First-principles data

r2SCAN+rVV10 run on Cr2SiSe5 (No. 11) (remark: the magnetic order is undecided) finished: largest atomic magnetic moment = 2.91 Bohr magnetons, spontaneous magnetization = 0.00 T, lowest energy among non-FM spin configurations, referenced to FM = -0.7 meV per magnetic atom
r2SCAN run on Y4O5 (No. 108) (remark: the magnetic order is undecided) finished: largest atomic magnetic moment = 0.09 Bohr magnetons, spontaneous magnetization = 0.08 T
r2SCAN+U+rVV10 run on MnCrF7 (No. 20) finished: largest atomic magnetic moment = 2.39 Bohr magnetons, spontaneous magnetization = 0.00 T, lowest energy among non-FM spin configurations, referenced to FM = -7 meV per magnetic atom
vdW-DF-cx run on PdS2O7 (No. 118) finished: largest atomic magnetic moment = 0.63 Bohr magnetons, spontaneous magnetization = 0.00 T, lowest energy among non-FM spin configurations, referenced to FM = -15 meV per magnetic atom
r2SCAN+rVV10 run on MnFeXeF8 (No. 10) (remark: the magnetic order is undecided) finished: largest atomic magnetic moment = 3.24 Bohr magnetons, spontaneous magnetization = 0.06 T, lowest energy among non-FM spin configurations, referenced to FM = -4 meV per magnetic atom
r2SCAN run on La2Mo2O7 (No. 227) finished: largest atomic magnetic moment = 1.17 Bohr magnetons, spontaneous magnetization = 0.31 T, modulus of the electron spin polarization P(EF) = 100 %, lowest energy among non-FM spin configurations, referenced to FM = 45 meV per magnetic atom
r2SCAN+U run on VF2 (No. 136) finished: largest atomic magnetic moment = 2.28 Bohr magnetons, spontaneous magnetization = 0.00 T, lowest energy among non-FM spin configurations, referenced to FM = -4.2 meV per magnetic atom
r2SCAN run on NiAl3SiN5 (No. 4) (remark: the magnetic order is undecided) finished: largest atomic magnetic moment = 1.52 Bohr magnetons, spontaneous magnetization = 0.11 T, lowest energy among non-FM spin configurations, referenced to FM = -15 meV per magnetic atom
r2SCAN run on Mo2CoNiPt3 (P21/m) (remark: the magnetic order is undecided) finished: largest atomic magnetic moment = 2.04 Bohr magnetons, spontaneous magnetization = 0.00 T, modulus of the electron spin polarization P(EF) = 0.00 %, lowest energy among non-FM spin configurations, referenced to FM = -3 meV per magnetic atom
r2SCAN run on Cs2KOsO6 (P-421m) (remark: the magnetic order is undecided) finished: largest atomic magnetic moment = 0.79 Bohr magnetons, spontaneous magnetization = 0.06 T
r2SCAN+rVV10 run on TlFeTe2 (No. 14) finished: largest atomic magnetic moment = 3.32 Bohr magnetons, spontaneous magnetization = 0.00 T, lowest energy among non-FM spin configurations, referenced to FM = -290 meV per magnetic atom
r2SCAN run on NaCaGd2Y3O5Br2Cl4 (No. 8) finished: largest atomic magnetic moment = 6.88 Bohr magnetons, spontaneous magnetization = 0.00 T, lowest energy among non-FM spin configurations, referenced to FM = -13 meV per magnetic atom
r2SCAN run on BaTi2Sb2 (No. 139) finished: largest atomic magnetic moment = 1.26 Bohr magnetons, spontaneous magnetization = 0.00 T, modulus of the electron spin polarization P(EF) = 0.00 %, lowest energy among non-FM spin configurations, referenced to FM = -37 meV per magnetic atom
r2SCAN run on LiNd2RuO6 (No. 14) (remark: 4f moments left out) finished: largest atomic magnetic moment = 1.56 Bohr magnetons, spontaneous magnetization = 0.00 T, lowest energy among non-FM spin configurations, referenced to FM = -16 meV per magnetic atom
r2SCAN run on Co5Al (No. 189) finished: largest atomic magnetic moment = 1.85 Bohr magnetons, spontaneous magnetization = 1.48 T, modulus of the electron spin polarization P(EF) = 47 %, lowest energy among non-FM spin configurations, referenced to FM = 103 meV per magnetic atom
r2SCAN+rVV10 run on MnZrSe3 (No. 11) finished: largest atomic magnetic moment = 4.30 Bohr magnetons, spontaneous magnetization = 0.00 T, lowest energy among non-FM spin configurations, referenced to FM = -188 meV per magnetic atom